Formula  Symmetry  Case  Functional  Remark  Result
Ca3La4  -  (101) thin film, slab thickness ca. 11 Å, Miller indices {771} referred to the underlying cubic lattice  HSE06  doubtful: this k-mesh is coarse for a metal  E_vac − E_F 2.89 eV
FeNi14Si  P4/mmm, tetragonal  -  r2SCAN  -  DOS near E_F (about ±0.4 eV) 0.976 states/eV per atom; spin polarization ratio near the Fermi energy -64.61 %; highest spin magnetic moment among all atomic sites 3.145 μB
Ru2PtCuAl2(110) surface  P4/mmm, tetragonal  8.5 Å thin film  r2SCAN+rVV10+SOC  -  E_vac − E_F 4.88 eV
Sb2SeTe2  -  neutral vacant Sb site (next to 2 Se and 4 Te) in a sheet, calculated in a cell of 20 atoms  LDA  doubtful  E_vac − E_F 5.14 eV
CaMg3Cu3(0001) surface  P6_3/m, hexagonal  4.2 Å thin film  r2SCAN  -  E_vac − E_F 2.80 eV
Co2Ag2Cu  C2/m, monoclinic  -  EAM (force field)  -  modulus of rigidity (Hill average) 36.39 GPa; Hill-averaged Young's modulus 100.2 GPa; ν_H 0.377; longitudinal wave velocity of the polycrystalline aggregate 4.406 km s⁻¹; polycrystalline shear wave velocity 1.960 km s⁻¹; θ_D from elastic constants 273.7 K
CaPtSiGe2(100) surface  I4mm, tetragonal  17.4 Å thin film  HSE06  doubtful: it includes the strain energy of another functional's geometry  surface energy γ 0.82 J m-2
PdAu4Ag3  I4/mmm, tetragonal  -  PET-OMat-S (machine-learned potential)  -  c44 38.10 GPa; ν_H 0.401; longitudinal wave velocity of the polycrystalline aggregate 3.222 km s⁻¹; polycrystalline shear wave velocity 1.308 km s⁻¹; θ_D from elastic constants 169.9 K